First-principles data

Calculations on an arsenic-on-oxygen substitution (As_O) in Ba2SrSeO6 (Fm-3m) (1 in 24) with HSE06 (remark: doubtful: it includes the strain energy of another functional's geometry) yield a substitutional energy of 6.98 eV.
Calculations on a neutral native antimony interstitial (Sb_i) in Sn4Sb3Te (Cmmm) (32-atom cell) with HSE06 yield an electronic density of states near the Fermi level (within about 0.4 eV) of 0.382 states/eV per atom.
With r2SCAN, we obtain for the (001) BaPt4Si4 surface (I4/m) (6.9 Å film) a mean nearest-neighbor separation of 2.473 Å, a geometric slab thickness excluding atomic radii of 5.522 Å and a separation of the closest pair of atoms of 2.340 Å.
With r2SCAN, we obtain for a neutral Sr vacancy (site 2 of 2) in Sr2Ag2PBi (P3m1) (24-atom cell) an average displacement of first-nearest-neighbor atoms away from the defect site of -0.530 Å and a maximum host-atom displacement of 1.951 Å.
Calculations on a cadmium-on-indium substitution (Cd_In) (8-fold site) in Ca3Zn8In3 (C2/m) (1 in 6) with optB86b-vdW (remark: doubtful: it includes the strain energy of another functional's geometry) yield a substitutional energy of 0.05 eV.
With PBEsol, we obtain for the (001) Ni5SnAs2 surface (Immm) (5.6 Å film) a work function Φ of 5.02 eV.
With r2SCAN, we obtain for Cs4LiNi5S8 (P1) (middle pair) (remark: doubtful: the moment doesn't fit the electron count, so bands are partly filled on this k-mesh) a total magnetic moment per cell of 1.757 Bohr magnetons and a largest local magnetic moment (spin contribution) of 0.268 Bohr magnetons.
Calculations on Ca6TiO8 (Fm-3m) with PBEsol yield a computed largest gap near EF of 3.485 eV and a computed gap between the highest occupied and lowest unoccupied levels of 3.485 eV.
With r2SCAN, we obtain for a tantalum-on-calcium substitution (Ta_Ca) in CaGe2O5 (P-1) (1 in 4) a total magnetic moment per cell of 1 Bohr magnetons and a largest local magnetic moment (spin contribution) of 0.136 Bohr magnetons.
Calculations on a bismuth-on-scandium substitution (Bi_Sc) (6-fold site) in Sc7CBr12 (R3) (7.14% Bi) with r²SCAN+SOC (remark: doubtful: a missing or small moment may come from starting with too little spin, or none) yield an electronic density of states near the Fermi level (within about 0.4 eV) of 0.389 states/eV per atom.
Calculations on the (010) Rb2HOBr surface (P21/m) (4.4 Å film) with HSE06 yield a geometric slab thickness excluding atomic radii of 3.252 Å and a separation of the closest pair of atoms of 0.957 Å.
Calculations on a neutral native magnesium interstitial (Mg_i) in Mg2Au (Pnma) (24-atom cell) with r2SCAN yield a maximum host-atom displacement of 1.647 Å.
Calculations on the (101) Ru4FeGa5 surface (P4/mmm) (11.7 Å film) with HSE03 (remark: doubtful: it includes the strain energy of another functional's geometry) yield a γ_surf of 2.26 J/m2.
Calculations on F substituting for S (site 3 of 6) in HfTaSnS6 (P3m1) (1 in 24) with r²SCAN+D3(BJ) yield an electronic density of states near the Fermi level (within about 0.4 eV) of 0.310 states/eV per atom.
With r²SCAN+D3(BJ)+SOC, we obtain for Mo4ReS8Se2 (Cm) an electronic density of states near the Fermi level (within about 0.4 eV) of 0.437 states/eV per atom.
With r2SCAN, we obtain for V6RhSi (Pm-3) an a-axis length of 4.713 Å.